Task: estimate the GGA-PBEsol result for Pd4Ni (I4/mmm) (+2% uniaxial strain along [110]).
Answer: magnetic moment 0.41 μ_B/atom

Task: estimate the AM05 result for Cr1 O6 Sn2 Zn1 (R3).
Answer: magnetic moment 0.34 μ_B/atom

Task: estimate the PBEsol+SOC result for VFeO3 (R3c).
Answer: magnetic moment 0.94 μ_B/atom
Measurements on VFeO3 (phase not stated) find a saturation moment per atom of 0.03 μB (4.2 K, at 11 kG, weak net moment, vibrating coil magnetometer).

Task: estimate the WC result for Au1 Co1 Cu1 (P3m1).
Answer: magnetic moment 0.57 μ_B/atom

Q: What does LDA give for hexagonal InFeO3 (P63/mmc) (at 9 GPa) (remark: not the ground state)?
A: The magnetic moment is 0.53 μ_B/atom.

Q: What does CAM-B3LYP give for Cr1 Nb1 O6 Sr2 (C2/m) (+1% uniaxial deformation along [010]) (remark: not the ground state)?
A: The magnetic moment is 0.30 μ_B/atom.

Q: What does SOGGA give for Ce2O2Te (P-3m1)?
A: The magnetic moment is 0.40 μ_B/atom.

Task: estimate the HSE result for Bi2 Cu1 F8 (C2/m).
Answer: magnetic moment 0.09 μ_B/atom